Calculated properties

GW (G₀W₀@HSE06) predicts that tetragonal KCd2InSe4 (space group I-42m) has a calculated band gap of 1.89 eV. r²SCAN+SOC gives tetragonal Ca2Sb (space group P4/nmm) a density of states within about 0.2 eV of the Fermi level of 0.971 states/eV per atom. DFT (r2SCAN) gives monoclinic CGe2Pb2Si3 (space group C2) a mean distance from Si to its nearest neighbour of 2.059 Å and a mean distance from Pb to its nearest neighbour of 2.420 Å. DFT (r2SCAN) predicts that rhombohedral CuAl4GaO8 (space group R3m) has a formation energy of -2.68 eV/atom.